First-principles data

formula  system  method  remark  core-level Zr 3d5/2 binding-energy shift (relative to the substrate's own line) [eV]
hydroxylated monoclinic ZrO2(-111) surface (4.5 bridging OH/nm²)  surface Zr atom (bonded to 7 O, and to O of the adsorbate; 1.2 Å below the adsorbate-free surface's top heavy atom) beside intact adsorbed RuCpEt(CO)2, coverage 0.75 per nm²  HSE06 ΔSCF on r2SCAN+rVV10 geometries  its lab check passed, but had no case like this; less sure for a transition metal in a compound  0.55